Crystal  Space group  Method  Remark  Result
La2NiInO6  P2_1/c  r²SCAN+U  -  elastic constant (C11) 244 GPa; elastic constant (C12) 130 GPa; elastic constant (C13) 110 GPa; elastic constant (C22) 205 GPa; elastic constant (C23) 99.8 GPa; elastic constant (C33) 205 GPa
Zr3GaN  Cmcm  r²SCAN  -  elastic constant (C11) 273 GPa; elastic constant (C12) 112 GPa; elastic constant (C13) 98.4 GPa; elastic constant (C22) 222 GPa; elastic constant (C23) 90.7 GPa; elastic constant (C33) 287 GPa
RbAg2AuS2  C2/m  r²SCAN+rVV10  -  elastic constant (C44) 14.1 GPa; elastic constant (C55) 14.8 GPa; elastic constant (C66) 12.1 GPa; elastic constant (C15) 2.1 GPa; elastic constant (C25) -4.4 GPa; elastic constant (C35) 0.2 GPa
Ca5Ge2Bi  I4/mcm  r²SCAN  -  elastic constant (C11) 88.3 GPa; elastic constant (C12) 20.9 GPa; elastic constant (C13) 22.5 GPa; elastic constant (C33) 63.2 GPa; elastic constant (C44) 34.3 GPa; elastic constant (C66) 37.4 GPa
C7H6CuMo2N4O7  P-1  r²SCAN+rVV10  -  elastic constant (C24) 10.0 GPa; elastic constant (C25) -0.1 GPa; elastic constant (C26) 6.0 GPa; elastic constant (C34) -1.2 GPa; elastic constant (C35) -10.9 GPa; elastic constant (C36) -4.1 GPa
ZrGe2F8  C2/m  r²SCAN+rVV10  elastically unstable  elastic constant (C11) 46.1 GPa; elastic constant (C12) 2.3 GPa; elastic constant (C13) 15.1 GPa; elastic constant (C22) 120 GPa; elastic constant (C23) 12.8 GPa; elastic constant (C33) 32.2 GPa
Y2MgCrO6  P-1  r²SCAN+U  -  elastic constant (C24) 0.8 GPa; elastic constant (C25) -11.6 GPa; elastic constant (C26) -36.2 GPa; elastic constant (C34) -1.9 GPa; elastic constant (C35) -27.8 GPa; elastic constant (C36) -14.8 GPa
SrTiV2O8  C2/m  r²SCAN  -  elastic constant (C46) -7.9 GPa
GeIrS  P2_1/c  r²SCAN  -  elastic constant (C44) 90.5 GPa; elastic constant (C55) 85.2 GPa; elastic constant (C66) 106 GPa; elastic constant (C15) 5.6 GPa; elastic constant (C25) -19.6 GPa; elastic constant (C35) -26.6 GPa
Mg3AlSn2  Cmmm  r²SCAN  elastically unstable  elastic constant (C11) 73.1 GPa; elastic constant (C12) 45.3 GPa; elastic constant (C13) 37.2 GPa; elastic constant (C22) 71.3 GPa; elastic constant (C23) 33.1 GPa; elastic constant (C33) 99.0 GPa
Hf3Ni2RhGa3  P-62m  r²SCAN  -  elastic constant (C11) 273 GPa; elastic constant (C12) 109 GPa; elastic constant (C13) 135 GPa; elastic constant (C33) 200 GPa; elastic constant (C44) 102 GPa
C6H3N2SBr  P-1  r²SCAN+rVV10  -  elastic constant (C45) 1.9 GPa; elastic constant (C46) -1.7 GPa; elastic constant (C56) -1.2 GPa